DFT-r2SCAN gives substitutional magnesium (Mg_Zn) with additional hydrogen near the a-HfO2/a-InGaZn4O7 heterointerface (2.3 Å into the a-InGaZn4O7 from interface 1) (remark: one site in one model; shallow levels aren't counted) a stable charge across the gap of amorphous InGaZn4O7 of 1 e.
HISS predicts that a vacant O site with H and F introduced, near the interface of amorphous Al2O3 on amorphous InGaZn4O7 (0.1 Å into the a-Al2O3 from interface 1) (remark: one site in one model; shallow levels aren't counted) has a stable charge across the gap of amorphous InGaZn4O7 of 2 e.